First-principles data

Within DFT (PBE), Sn$_2$Co$_2$Cu$_3$Ag (Amm2) is found to have an E$_f$ of 0.13 eV atom⁻¹.
AgCo (P3m1) (FM) was studied in rSCAN (remark: doubtful: it includes the strain energy of another functional's geometry), where its E$_f$ equals 0.27 eV atom⁻¹.
Within DFT (PBE), BaSrZr2O6 (P4/mmm) is found to have an E$_f$ of -3.30 eV atom⁻¹.
Within optB88-vdW, ordered SrHf$_{0.5}$Ti$_{0.5}$O$_3$ (I4/m) (remark: doubtful: it includes the strain energy of another functional's geometry) is found to have an E$_f$ of -3.62 eV atom⁻¹.
Within DFT (PBEsol), MgAl3B8 (Pmmm) is found to have an E$_f$ of -0.12 eV atom⁻¹.
Within DFT (PBE), Hf2ZrNbN4 (Cmmm) (remark: doubtful: it includes the strain energy of another functional's geometry) is found to have an E$_f$ of -1.56 eV atom⁻¹.
Within DFT (PBEsol), orthorhombic HfNbTi₂O₈ (Pmmm) is found to have an E$_f$ of -3.10 eV atom⁻¹.
Li$_3$TaO$_4$ (lithium orthotantalate) (I4/mmm) was studied in DFT (PBE), where its E$_f$ equals -2.49 eV atom⁻¹.
Within DFT (LDA), Ga2NP (R-3m) is found to have an E$_f$ of 0.00 eV atom⁻¹.
Within PBE+U, CrMgK$_2$F$_7$ (Imma) is found to have an E$_f$ of -3.34 eV atom⁻¹.
Within DFT (PBE), ScLuY$_2$O$_6$ (R3) (R3 ordering, 23% unlike pairs) is found to have an E$_f$ of -3.56 eV atom⁻¹.
LaLuH6 (R-3m) was studied in WC (remark: doubtful: it includes the strain energy of another functional's geometry), where its E$_f$ equals -0.59 eV atom⁻¹.
Within DFT (LDA), Sr2TiBiO6 (P4/mmm) (remark: doubtful: it includes the strain energy of another functional's geometry) is found to have an E$_f$ of -2.70 eV atom⁻¹.
HfZrN2 (P4/mmm) was studied in DFT (PBE), where its E$_f$ equals -1.96 eV atom⁻¹.
CdSnO$_3$ (cadmium metastannate) (R32) was studied in PBE+D3 (remark: doubtful: it includes the strain energy of another functional's geometry), where its E$_f$ equals -1.36 eV atom⁻¹.
Mn2Rh3Ni3 (P-4m2) was studied in DFT (PBE), where its E$_f$ equals -0.12 eV atom⁻¹.
CrNbO$_4$ (chromium niobate) (Cmmm) was studied in DFT (r2SCAN) (remark: doubtful: it includes the strain energy of another functional's geometry), where its E$_f$ equals -2.72 eV atom⁻¹.
Within DFT (r2SCAN), AlTiY$_2$O$_6$ (P4/mmm) is found to have an E$_f$ of -3.40 eV atom⁻¹.
Within DFT (LDA), TaNb3Te8 (P2/m) (remark: doubtful: it includes the strain energy of another functional's geometry) is found to have an E$_f$ of -0.42 eV atom⁻¹.
Zn$_7$S$_4$Se$_3$ (R3m) (R3m ordering, 29% unlike pairs) was studied in PET-OMat-S+D3(BJ) (machine-learned potential), where its E$_f$ equals -0.77 eV atom⁻¹.
ordered CoGe$_{0.25}$Si$_{0.75}$ (Pm) was studied in revPBE, where its E$_f$ equals -0.36 eV atom⁻¹.
Within TPSS, VZrN$_2$ (R$\bar{3}$m) (remark: doubtful: it includes the strain energy of another functional's geometry) is found to have an E$_f$ of -1.38 eV atom⁻¹.
Within PET-OMAD-S (machine-learned potential), Ge$_5$As$_3$ (Pm$\bar{3}$m) is found to have an E$_f$ of 0.09 eV atom⁻¹.
Within DFT (PBE), SnS (tin monosulfide) (Pnma) is found to have an E$_f$ of -0.46 eV atom⁻¹. When SnS (Pnma) is measured, the formation enthalpy is -100 kJ/mol (298 K).